Simulation summary

[r²SCAN+rVV10] Pt5SSe4Te5 [#156], point defect V_Se⁰ (site 2 of 4), 45-atom supercell: average outward breathing displacement of the defect's nearest neighbours = -0.079 Å, maximum displacement of a host atom from its unrelaxed position = 0.337 Å
[r²SCAN] BaSr2Ag6 [#191], point defect Ba_Sr⁰, 27-atom supercell: average outward breathing displacement of the defect's nearest neighbours = 0.066 Å, maximum displacement of a host atom from its unrelaxed position = 0.113 Å
[r²SCAN] Mg3Pd12Al [#123], point defect V_Pd⁰ (site 4 of 5), 32-atom supercell: average outward breathing displacement of the defect's nearest neighbours = -0.038 Å, maximum displacement of a host atom from its unrelaxed position = 0.077 Å
[r²SCAN] La2Cu3ZnAl4 [#115], point defect V_Al⁰ (site 3 of 3), 30-atom supercell: average outward breathing displacement of the defect's nearest neighbours = -0.141 Å, maximum displacement of a host atom from its unrelaxed position = 0.385 Å
[r²SCAN] Ag2Al [#189], point defect V_Al⁰ (site 1 of 2), 27-atom supercell: average outward breathing displacement of the defect's nearest neighbours = -0.024 Å, maximum displacement of a host atom from its unrelaxed position = 0.072 Å
[r²SCAN] Ba4SrIn6 [#187], point defect V_In⁰ (5-fold site), 33-atom supercell: average outward breathing displacement of the defect's nearest neighbours = 0.100 Å, maximum displacement of a host atom from its unrelaxed position = 0.184 Å
[r²SCAN] Ca3LaNi8 [R3m], neutral Ca vacancy (next to 4 Ca and 12 Ni), 36-atom cell: average outward breathing displacement of the defect's nearest neighbours = -0.050 Å, maximum displacement of a host atom from its unrelaxed position = 0.611 Å
[r²SCAN] ScPt2Ga7 [#139], point defect V_Ga⁰ (4-fold site), 30-atom supercell: average outward breathing displacement of the defect's nearest neighbours = -0.011 Å, maximum displacement of a host atom from its unrelaxed position = 0.191 Å
[r²SCAN] MgAg12Sn3 [P4/mmm], neutral Ag vacancy (site 4 of 5), 32-atom cell: average outward breathing displacement of the defect's nearest neighbours = -0.035 Å, maximum displacement of a host atom from its unrelaxed position = 0.107 Å
[r²SCAN] NiSO4 [Cmcm], neutral Ni-on-S antisite, 36-atom cell (remark: not the ground state): average outward breathing displacement of the defect's nearest neighbours = 0.247 Å, maximum displacement of a host atom from its unrelaxed position = 0.270 Å
[r²SCAN] Hf4RhCu [#123], point defect V_Cu⁰, 24-atom supercell: average outward breathing displacement of the defect's nearest neighbours = -0.028 Å, maximum displacement of a host atom from its unrelaxed position = 0.033 Å
[r²SCAN] Sc5SbTe5 [#2], point defect Sb_Te⁰ (site 2 of 3), 33-atom supercell: average outward breathing displacement of the defect's nearest neighbours = -0.065 Å, maximum displacement of a host atom from its unrelaxed position = 0.073 Å
[HSE] Mg3Cd3S4Te2 [#6], point defect Cd_Mg⁰ (site 1 of 3), 48-atom supercell: average outward breathing displacement of the defect's nearest neighbours = 0.076 Å, maximum displacement of a host atom from its unrelaxed position = 0.091 Å
[r²SCAN] YbBi2O4I [#123], point defect I_Yb⁰, 32-atom supercell: average outward breathing displacement of the defect's nearest neighbours = -0.066 Å, maximum displacement of a host atom from its unrelaxed position = 0.081 Å
[r²SCAN] Sn4Ge4SeTe7 [#1], point defect V_Sn⁰ (site 1 of 4), 32-atom supercell: average outward breathing displacement of the defect's nearest neighbours = -0.039 Å, maximum displacement of a host atom from its unrelaxed position = 0.419 Å
[r²SCAN] Li2MgZrSe4 [P2/m], neutral Zr-on-Mg antisite, 32-atom cell: average outward breathing displacement of the defect's nearest neighbours = -0.017 Å, maximum displacement of a host atom from its unrelaxed position = 0.118 Å
[r²SCAN] CsAlH2 [#63], point defect V_Cs⁰, 64-atom supercell: average outward breathing displacement of the defect's nearest neighbours = 0.050 Å, maximum displacement of a host atom from its unrelaxed position = 0.257 Å
[r²SCAN] YbCd2 [P63/mmc], neutral Yb-on-Cd antisite (6-fold site), 36-atom cell: average outward breathing displacement of the defect's nearest neighbours = 0.083 Å, maximum displacement of a host atom from its unrelaxed position = 0.086 Å
[r²SCAN] Mg5Sc3 [#139], point defect V_Mg⁰ (next to 8 Mg), 32-atom supercell: average outward breathing displacement of the defect's nearest neighbours = -0.176 Å, maximum displacement of a host atom from its unrelaxed position = 0.194 Å
[r²SCAN] VZn3Ga3 [R-3m], neutral V vacancy, 28-atom cell: average outward breathing displacement of the defect's nearest neighbours = -0.052 Å, maximum displacement of a host atom from its unrelaxed position = 0.064 Å
[r²SCAN] FeAlSi [#107], point defect V_Al⁰, 27-atom supercell: average outward breathing displacement of the defect's nearest neighbours = -0.068 Å, maximum displacement of a host atom from its unrelaxed position = 0.323 Å
[r²SCAN] RuCu5 [C2/m], neutral Cu vacancy (next to 12 Cu), 30-atom cell: average outward breathing displacement of the defect's nearest neighbours = -0.017 Å, maximum displacement of a host atom from its unrelaxed position = 0.051 Å
[r²SCAN] MgSc2InN [#123], point defect Mg_Sc⁰, 30-atom supercell: average outward breathing displacement of the defect's nearest neighbours = 0.024 Å, maximum displacement of a host atom from its unrelaxed position = 0.040 Å
[r²SCAN] Cs2TeCl4I2 [#87], point defect V_Te⁰, 36-atom supercell: average outward breathing displacement of the defect's nearest neighbours = -0.282 Å, maximum displacement of a host atom from its unrelaxed position = 1.947 Å